First-principles data

With HSE06-D3(BJ)//r²SCAN+rVV10 with a ωB97M-V cluster correction, we obtain for the etch step (*O)3Si(OH) + HF(g) + H2O(g) → (*O)2SiF(OH) + *OH + H2O(g) (HF breaking the Si-O back bond, with H2O as the proton's relay) on α-quartz SiO2(10-10) with 7.6 vicinal silanols per nm² (1.31 nm² cell) (remark: not checked against measurements) a co-adsorption energy of the two reactant molecules (negative if bound) of -1.28 eV, a ΔE (separated reactants → separated products) of 0.29 eV and a ΔE_rxn from isolated reactants to adsorbed products (before desorption) of -0.15 eV. With HSE06-D3(BJ)//r²SCAN+rVV10 with a ωB97M-V cluster correction, we obtain for the etch step (*N)2(*NH)SiH + HF(g) + H2O(g) → (*N)2(*NH)SiF + H2(g) + H2O(g) (HF replacing H, with H2O as the proton's relay) on β-Si3N4(0001) with 6.0 NH2 and 6.0 NH per nm² (1.50 nm² cell) (remark: not checked against measurements) a co-adsorption energy of the two reactant molecules (negative if bound) of -1.32 eV. With rev-vdW-DF2//r²SCAN+rVV10, we obtain for the etch step (*GeH)(*Si)2Si(OH) + H2O(g) + H2O(g) → (*GeH)(*Si)Si(OH)2 + *SiH + H2O(g) (H2O breaking the Si-Si back bond, with a second H2O as the proton's relay) on slab of Si0.5Ge0.5(100) with OH and H bonded to the Si and Ge atoms of each dimer, respectively, on alternating sides of the row (initial coordination shell of Si: O at 1.66 Å, two Si at 2.35 and 2.36 Å, Ge at 2.47 Å, rupture of the 2.36 Å bond, supercell area 1.22 nm²) (remark: not checked against measurements; one random arrangement of the alloy) a co-adsorption energy of the two reactant molecules (negative if bound) of -1.28 eV, a ΔE (separated reactants → separated products) of -0.53 eV, a ΔE_rxn from isolated reactants to adsorbed products (before desorption) of -1.15 eV and an E_des of the gaseous product of 0.61 eV. With rev-vdW-DF2//r²SCAN+rVV10, we obtain for the etch step (*Ge)2GeF2 + HF(g) + NH3(g) → (*Ge)GeF3 + *GeH + NH3(g) (HF breaking the Ge-Ge back bond, with NH3 as the proton's relay; once the site has reacted with 1 HF) on Ge(100)(2×1) with two H atoms per dimer (one on each Ge) (computational cell spanning 1.28 nm² in the surface plane) (remark: not checked against measurements) a co-adsorption energy of the two reactant molecules (negative if bound) of -1.16 eV, a ΔE (separated reactants → separated products) of 0.00 eV, a ΔE_rxn from isolated reactants to adsorbed products (before desorption) of -0.30 eV and an E_des of the gaseous product of 0.30 eV.